First-principles data

According to r2SCAN+rVV10, Sn-substituted Pbcn HfO$_2$ (6.25% of cation sites) containing uncompensated O-site vacancies on 3.12% of O sites (zero pressure, one Hf$_{30}$Sn$_2$O$_{62}$ SQS) (remark: not checked against measurements) has an energy relative to the polar o-phase (Pca2_1) of 68.4 meV per formula unit. At the DD-PBE0 + transition-state theory with r2SCAN prefactors level, interstitial H$_2$ in an amorphous In–Ga–Zn oxide with atomic ratio In:Ga:Zn = 5:1:6 (mean over sites next to voids) (remark: a learned potential made the glass; not checked against measurements) shows a log10 k for the minimum-barrier hop of H$_2$ to a new site (k in s⁻¹), q = 0, at 100 °C of -1.1, a log10 k for the minimum-barrier hop of H$_2$ to a new site (k in s⁻¹), q = 0, at 250 °C of 2.9 and a log10 k for the minimum-barrier hop of H$_2$ to a new site (k in s⁻¹), q = 0, at 400 °C of 5.0. According to optB88-vdW//r2SCAN+rVV10, the reaction C5H15N2OSi* + H* → C5H16N2OSi at a full inhibitor layer of tris(dimethylamino)(methyl)silane (bound by SiMe(NMe2)3 + H* → SiC5H15N2* + C2H7N; 1.8 per nm²) on a-Al$_2$O$_3$ slab with 7.2 surface OH per nm² (supercell area of 1.11 nm²) (remark: r2SCAN+rVV10 missed its lab check on layers' densities and losses; one patch of a glass that a learned potential made; the slab has a lower form) has a ΔE‡ of 0.74 eV, a heat of reaction at the DFT energy level (ΔE), to adsorbed products of 0.63 eV, a reaction energy including product desorption of 2.04 eV and a desorption energy of the gaseous by-product of 1.41 eV. According to r2SCAN+rVV10, a single Mg adatom on Cu(111) (unreacted with the surface) (remark: this method missed its lab check) has a binding energy relative to the free atom (positive = bound) of 2.06 eV. According to scalar-relativistic r2SCAN, the nitrogen–silicon neutral-atom pair in isolation (lowest-energy state found, with respect to the isolated atoms) (remark: not checked against measurements; the basis may hold a barely bound electron too tightly) has an E$_{int}$ at R = 0.15 Å of 3888.4 eV. According to r2SCAN, an O atom (bonded to 4 Ga; 3.42 Å from the defect) at interstitial H (charge -1; as a hydroxyl; nearest metals Ga at 2.4 Å, Ga at 2.7 Å, Ga at 2.8 Å, Ga at 2.9 Å and Ga at 3.1 Å) in non-crystalline Ga$_2$O$_3$ (remark: not checked against measurements; a learned potential made the glass; metals trap two of the electrons, and in HSE06 such forms are almost never as stable as charge +1; without the cell's charged background, about 0.2 eV higher per unit of positive charge; with the core hole its sign may differ) has an initial-state ΔBE(O 1s) vs. the O mean in the defect-free film of 0.36 eV and a ΔE$_B$(O 1s, initial state) with respect to the same site in the defect-free cell of 0.17 eV. According to harmonic transition-state theory on rev-vdW-DF2, the reaction Ni(tmeda)Cl2* + AlCl3* → Ni(tmeda)Cl* + AlCl4* on Al/Ni-terminated NiAl(110) (tmeda: tetramethylethylenediamine) (remark: this method missed its lab check on barriers; the path may rise further; only an estimate, as no saddle converged; further bonds break past the saddle) has a log10 of the reverse rate constant in s⁻¹ at 300 °C, per site at unit coverages of 4.2. At the rev-vdW-DF2 level, the I-transfer step from adsorbed SiH$_2$I to the Mo(321) surface, SiH$_2$I* → SiH$_2$* + I* (remark: not checked against measurements) shows a ΔE$_r$ (each adsorbed species calculated separately) of -2.02 eV. At the a collision-limit estimate on ωB97M-V//PBE0-D3(BJ) level, the gas-phase reaction W(NtBu)2(OH)2 → W(NtBu)2(OH) + OH (remark: not checked against measurements) shows a log10 k$_∞$ (s⁻¹), upper bound, 200 °C of -31.9, a log10 k$_∞$ (s⁻¹), upper bound, 300 °C of -23.0 and a log10 k$_∞$ (s⁻¹), upper bound, 400 °C of -16.8. According to PBEsol on r2SCAN+rVV10 geometries, rutile-phase TiO$_2$ with 1 substitutional Hf on the Ti sublattice per 8-formula-unit supercell ((101) epi layer, fully strained to MoO$_2$, sp. gr. P1, a, b, c directions of the ideal rutile cell) (remark: this method missed its lab check; for one orientation of the dopants) has an aa component of the electronic dielectric tensor of 6.12, an ε^∞_bb of 6.38 and an optical-frequency dielectric constant for E ∥ c of 7.90. At the DD-RSH-CAM level, the point defect Hf$_{\mathrm{Al}}$ in Al$_7$BN$_8$ (space group Cm, monoclinic) (ordered-alloy cell, site 4b, N coordination number 4, mean interatomic distance to these N atoms 1.90 Å) (remark: the carriers may be the host's own; a charge may not be stable; this method missed its lab check) shows a lowest stable charge state q of -3 e. At the RPBE//rev-vdW-DF2 level, N$_2$H$_4$ adsorbed on (0001)-oriented ruthenium after prior adsorption of 1.3 C₅H₅ groups per nm² (A = 1.59 nm²) (remark: the same calculation in rev-vdW-DF2 missed its lab check on clean surfaces; the clean surface's cell may differ in width) shows an E$_{ads}$ − E$_{ads}$(clean surface), positive if weaker of 0.25 eV. According to r2SCAN+rVV10, borazine adsorbed on α-cristobalite SiO2(101) with 4.9 single silanols per nm² (molecular adsorbate, areal density 0.61 nm⁻²) has an adsorption-induced deformation energy of the surface of 0.08 eV, an adsorbate strain energy (distortion/interaction analysis) of 0.02 eV, an interaction energy of the deformed adsorbate and surface of -0.65 eV and an E$_{ads}$,nl (nonlocal dispersion part of the adsorption energy) of -0.25 eV. At the optB88-vdW//rev-vdW-DF2 level, the CH$_2$NC adsorbate on an ε-TaN(10$\bar{1}$1) slab with N termination (remark: the same calculation in rev-vdW-DF2 missed its lab check) shows a formation energy relative to CH$_4$(g), NH$_3$(g) and H$_2$(g) of 1.61 eV. At the LC-ωPBE-D3(BJ)/SMD//B3LYP-D4 level, the aqueous cleavage of the Si-F bond of Si(SiH3)3-F (a cluster model of silicon after a halogen's etch) by OH⁻ (6 further explicit waters, etchant at 1 mol/L, associative path) (remark: this method missed its lab check; the change with temperature is unreliable; rough, as its top isn't a saddle) shows a base-10 logarithm of the per-bond Eyring rate in s⁻¹ at 80 °C and an etchant concentration of 1 mol L⁻¹ of 8.0. At the r2SCAN level, a Zn atom (bonded to 4 O; 3.86 Å from the defect) at an O vacancy holding one H (charge -1; as H on metal; the missing O was bonded to 1 In and 3 Zn; nearest metals Ga at 1.5 Å, In at 1.8 Å, Zn at 2.5 Å, Zn at 2.6 Å and Zn at 3.3 Å) in amorphous In-Ga-Zn oxide (In:Ga:Zn = 1:1:4) (remark: not checked against measurements; a learned potential made the glass; metals trap two of the electrons, and in HSE06 such forms are almost never as stable as charge +1; without the cell's charged background, about 0.2 eV higher per unit of positive charge; with the core hole its sign may differ) shows an initial-state ΔBE(Zn 1s) vs. the Zn mean in the defect-free film of 0.46 eV and a ΔE$_B$(Zn 1s, initial state) with respect to the same site in the defect-free cell of 0.02 eV.